DFT results

We ran MS2 on Sn2Ge3CSi4 in Cm (remark: doubtful: it includes the strain energy of another functional's geometry) and found that its energy of mixing from SnGe2Si2 and SnC2Si2 in the Cm structure is 95.56 meV/atom.
When Sn2GeC3Si4 in Cm is calculated with PBEsol (remark: doubtful: the cell and its end members may not have kept one structure), the energy of mixing from SnGe2Si2 and SnC2Si2 in the Cm structure is -70.63 meV/atom.